Simulation summary

Al2O3 on (0001) GaN, Ga vacancy (charge -2; spin moment 1 μB; 4.2 Å into the GaN from the interface at the N face (000-1) of GaN; nearest its centre are N at 2.1 Å, N at 2.1 Å and N at 2.2 Å) in a stack by PBEsol on HSE06 geometries (remark: atoms' shifts narrowly missed their lab check; one small model of the interface; the glass has partly ordered) -> initial-state Ga 2p CLS due to the defect, average of 2 atoms at r = 3.2 Å from the defect center, the 3rd highest of 3 sets at that distance -0.95 eV, defect-induced chemical shift of the gallium 2p binding energy (initial state, one atom, 2nd highest value among 3 environments at 3.2 Å from the defect centre) -0.91 eV, initial-state Ga 2p binding-energy shift caused by the defect (mean over 2 atoms 3.2 Å from the defect's centre, the highest in value of 3 sorts there) -0.73 eV, defect-induced initial-state ΔE_B(N 1s) for one atom at a distance of 3.2 Å from the defect center -0.68 eV